First-principles data

* PbZnTe2 in P3m1, sheet, 1 layer: r2SCAN (remark: doubtful: it includes the strain energy of another functional's geometry) E<sub>form</sub> -0.34 eV per atom
* PtLi<sub>4</sub>O<sub>4</sub> in I4/m, no. 87: HSE06 (remark: doubtful: it relaxed to a cell whose proportions differ from the given one's by over 8%) E<sub>form</sub> -1.40 eV per atom
* Ca2PdAu in P21/m: r2SCAN E<sub>form</sub> -0.79 eV per atom
* NiVGe in Pnma, no. 62: r2SCAN E<sub>form</sub> -0.35 eV per atom
* digallium pentatelluride in Cmc2<sub>1</sub>, no. 36: r2SCAN+D3(BJ) E<sub>form</sub> -0.28 eV per atom
* Pt6Ag3AuCu4 in P1: r2SCAN E<sub>form</sub> -0.04 eV per atom
* In4AlGa5As8Bi2 in C2: optB88-vdW (remark: doubtful: it includes the strain energy of another functional's geometry) E<sub>form</sub> -0.19 eV per atom
* VCu<sub>2</sub>Se<sub>3</sub>S in Cm, no. 8: r2SCAN+D3(BJ) E<sub>form</sub> -0.49 eV per atom
* ordered In<sub>0.6</sub>Al<sub>0.1</sub>Ga<sub>0.3</sub>P in C2, no. 5: HSE06 E<sub>form</sub> -0.40 eV per atom
* PbBiSbO6 in P312: r2SCAN E<sub>form</sub> -1.32 eV per atom
* K2RbAg3O6 in P2/m, No. 10: r2SCAN E<sub>form</sub> -0.81 eV per atom
* CuCo<sub>3</sub> in R-3m, no. 166: MACE-MPA-0 (machine-learned potential) E<sub>form</sub> 0.06 eV per atom
* ordered Be<sub>2</sub>Hf<sub>0.75</sub>Zr<sub>0.25</sub> in Fmmm, no. 69: optB86b-vdW (remark: doubtful: it includes the strain energy of another functional's geometry) E<sub>form</sub> -0.17 eV per atom
* SnHfCd<sub>2</sub>Cu<sub>4</sub>S<sub>8</sub> in Amm2, no. 38: r2SCAN E<sub>form</sub> -0.72 eV per atom
* Al<sub>3</sub>AuY<sub>4</sub> in P4/mmm, no. 123: PET-MAD-S 1.6 (machine-learned potential) E<sub>form</sub> -0.57 eV per atom
* ordered V<sub>2</sub>Mo<sub>0.25</sub>W<sub>0.75</sub>Ni in I4/mmm, no. 139: PET-OMat-S (machine-learned potential) E<sub>form</sub> -0.04 eV per atom
* In<sub>3</sub>Zr<sub>5</sub> in Fmmm, no. 69: PET-OMAD-S (machine-learned potential) (remark: doubtful: it relaxed to a cell whose proportions differ from the given one's by over 8%) E<sub>form</sub> -0.30 eV per atom
* Ni<sub>4</sub>CoMnMg<sub>2</sub>N<sub>2</sub> in I4/mmm, no. 139: r2SCAN (remark: not the ground state) E<sub>form</sub> -0.24 eV per atom
* Hf2ZrTiPt4S16 in C2/m: PET-OMat-S+D3(BJ) (machine-learned potential) E<sub>form</sub> -0.96 eV per atom
* Y4Ni2Ru2Ga in Cm: MACE-MPA-0 (machine-learned potential) E<sub>form</sub> -0.47 eV per atom
* V<sub>2</sub>TaSi<sub>6</sub> in C222, no. 21: PET-OMAD-S (machine-learned potential) E<sub>form</sub> -0.57 eV per atom
* Ta3Nb2C5 in Immm: LDA (remark: doubtful: it includes the strain energy of another functional's geometry) E<sub>form</sub> -0.70 eV per atom
* NbS2 in R3m: rVV10 E<sub>form</sub> -1.16 eV per atom [experiment: NbS2 (phase not stated): formation enthalpy -1.23 eV/atom (298.15 K)]
* Cu<sub>3</sub>Ti<sub>2</sub>Ta<sub>2</sub> in P3m1, no. 156: mBEEF E<sub>form</sub> -0.03 eV per atom